At the HSE06 level, an Au substitutional on Hf in monoclinic HfO2 (P21/c) (charge +2, spin 1/2, about C1 symmetry, nucleus: Hf with 7 O at 2.01 to 2.29 Å, 2.19 Å from the atom with the most spin, mean of 2 alike) (remark: the isotropic part lacks core polarization) shows an isotropic component of the ¹⁷⁷Hf hyperfine tensor of -14.9 MHz and a dipolar ¹⁷⁷Hf hyperfine coupling constant T (A∥ = a_iso + 2T) of 0.77 MHz.